[r2SCAN, from the Fermi surface] Ta₂WRe [Fm3̄m]: mean plasma frequency = 6.92 eV
[r2SCAN, from the Fermi surface] MgAl₇O [P4/nmm]: mean plasma frequency = 8.61 eV
[r2SCAN+rVV10, from the Fermi surface] SbO₂ [R32]: mean plasma frequency = 1.98 eV
[r2SCAN, from the Fermi surface] YB4 [P4/mbm]: mean plasma frequency = 3.33 eV
[r2SCAN, from the Fermi surface] CsHg2F6 [Fm-3m]: mean plasma frequency = 2.82 eV
[r2SCAN, from the Fermi surface] SrAlO₃ [Pm3̄m]: mean plasma frequency = 3.02 eV
[r2SCAN, from the Fermi surface] HfTa₄Ru [P4mm]: mean plasma frequency = 5.76 eV
[r2SCAN+rVV10, from the Fermi surface] Ba₃Sb [C2/m]: mean plasma frequency = 0.71 eV
[r2SCAN, from the Fermi surface] Cu₂CdZnTe₄ [Pmn2₁]: mean plasma frequency = 3.03 eV
[r2SCAN+rVV10, from the Fermi surface] CuZn₂Ga [Pmm2]: mean plasma frequency = 7.94 eV
[r2SCAN+rVV10, from the Fermi surface] HgGa₂ [P3̄m1]: mean plasma frequency = 9.44 eV
[r2SCAN, from the Fermi surface] VNiH3 [Cmcm]: mean plasma frequency = 1.80 eV
[r2SCAN, from the Fermi surface] MgTa₃N₄ [P6₃/mmc]: mean plasma frequency = 3.15 eV
[r2SCAN, from the Fermi surface] Zr₈S₁₃Cl [R3]: mean plasma frequency = 1.71 eV
[r2SCAN, from the Fermi surface] Hf2Al5Si [P-4m2]: mean plasma frequency = 3.48 eV
[r2SCAN, from the Fermi surface] Ag₃Zn₅Al₃ [P3m1]: mean plasma frequency = 6.54 eV